initially adsorbate-free p(2×2) asymmetric-dimer Si(100) slab with F added at an areal density of 13.5 nm⁻², one impact of a neutral 25 eV Cl atom, incident along the normal, aimed at a point 0.1 Å from the highest Si atom, on a line that passes 1.30 Å from F 0.8 Å above the top and 1.50 Å from F 0.6 Å above the top, slab at 0 K by r2SCAN molecular dynamics (remark: one trajectory, not a mean) => largest depth attained by Cl along the inward normal from the uppermost host atom (negative above it) -1.09 angstrom, projectile–F distance of closest approach 1.70 angstrom, projectile–Si distance of closest approach 1.50 angstrom, highest single-atom silicon recoil energy in the target 9.75 eV, highest single-atom fluorine recoil energy in the target 3.93 eV